Calculated properties

* amorphous SiO₂ surface with an OH density of 4.1 nm⁻², reaction [C4H12NSi]* + Mo(CO)6 → [C4H12NSi]Mo(CO)5* + CO at a full inhibitor layer of bis(dimethylamino)dimethylsilane (bound by SiMe2(NMe2)2 + H* → SiC4H12N* + C2H7N; 2.1 per nm²), less one molecule per cell,, 1.45 nm² cell, gas at 10 Pa: transition-state theory on optB88-vdW//r2SCAN+rVV10 (remark: not checked against measurements; an unconfirmed saddle; one patch of a glass that a learned potential made; the reference layer relaxed to a lower form; the slab has a lower form; with estimated vibrations) log10 of the first-order rate constant for reaction of the adsorbed species, in s⁻¹, at 250 °C -4.7
* O vacancy in a stack of orthorhombic Hf0.5Zr0.5O2 between W(001) electrodes with 6.0 more O per nm², 4.6 Å from the electrode's outer plane at interface 1, in the orthorhombic Hf0.5Zr0.5O2, at a site bonded to 2 Hf + 1 Zr, 7.5×10¹³ per cm²: hybrid DFT (HSE06) (remark: one site in one model; not checked against measurements) defect formation energy, E_F set by the metal electrode, μ from the total energy of the O₂ molecule 5.38 eV, oxygen scavenging energy of this site, with the O ending as an interstitial in the electrode interior (negative = favorable) 5.66 eV, energy change on moving this site's O atom to the closer interface (negative if energetically favorable) 1.50 eV
* Si–C bond cleavage in the SiC or SiCO cluster model Si(CH₂SiH₃)(OH)₂-CH₂SiH₃ by HF in aqueous solution, 3 further explicit waters, etchant at 1 mol/L, dissociative path: ωB97M-V/C-PCM//B3LYP-D4 (remark: this method missed its lab check; no saddle was found, so a constrained structure stands in for it) ΔG‡(TS3) relative to separated reactants (Si–F formation + 3 H transfers, 25 °C) 132.1 kJ/mol
* bare (111)-oriented copper surface, C atom (in C2H5Zn; bonded to 2 H, C and Zn) of reacted ZnEt2 (split into C2H5Zn (on Cu) and C2H5 (on Cu)), coverage 0.67 per nm²: PBEsol ΔSCF on r2SCAN+rVV10 geometries (remark: its lab check passed, but had no case like this; other products may be lower) Fermi-referenced C 1s XPS binding energy calibrated to a single measured peak 283.32 eV
* non-crystalline In–Ga–Zn oxide with [In]:[Ga]:[Zn] = 4:1:1, Ga atom (bonded to 4 O; to 5 O without the defect; 2.38 Å from the defect) at an O vacancy holding two H (charge +2; as one H on metal and a hydroxyl; the missing O was bonded to 3 In and 1 Ga; nearest metals In at 2.2 Å, In at 2.2 Å, In at 2.3 Å, Ga at 2.4 Å and In at 3.1 Å): DFT (r2SCAN) (remark: such values missed their lab check; a learned potential made the glass; the sign means little, as η is near 1) ⁷¹Ga quadrupole coupling constant (C_Q) 13.1 MHz, EFG asymmetry parameter η 0.90
* underdense amorphous InGaZnO₄ of density 4.75 g/cm³, O atom (bonded to 2 In, 1 Ga and 1 Zn at 1.87 to 2.39 Å), defect-free, quenched sample 7: DFT (r2SCAN) (remark: such values missed their lab check; a learned potential made the glass) ¹⁷O quadrupolar coupling constant C_Q 4.32 MHz, EFG asymmetry parameter η 0.50
* Te-doped Si₃Ge (P-4m2, 6.25% of Ge sites substituted, 7.5×10²⁰ cm⁻³), ordered alloy, periodic array of neutral dopants, at the undoped r2SCAN lattice, no spin-orbit coupling: LAK on r2SCAN geometries (remark: the same calculation in HSE06 missed its lab check) computed doping-induced band gap change between the host-like band edges -0.264 eV
* H-terminated Si(100)-(2×1), one H per dimer atom, after substituting Br for 6.8 H per nm², 1.18 nm² cell: r2SCAN+rVV10 (remark: from a provisional projection) average Br–Si ICOHP of added Br bonded to 1 Si -6.51 eV, mean Br-Si bond order (ICOBI) for added Br bonded to 1 Si 0.95